{"formula": "AlTi2B2", "sg": "No. 166", "xc": "r2SCAN", "volumetric mass density [g/cm3]": 3.97, "crystal binding energy relative to isolated atoms [eV atom⁻¹]": 5.84, "Fermi-level density of states [per eV per atom]": 0.278}